First-principles data

* Al substituting for Hf at the (-111) twin boundary in monoclinic HfO2, substituting on the most compressed Hf site, charge -1, one solute atom per 1.32 nm²: DFT (r2SCAN) (remark: not checked against measurements; no finite-size charge correction; the two grains differ in potential) energy change on moving the solute from a substitutional site in bulk HfO2 to the segregation site -0.04 eV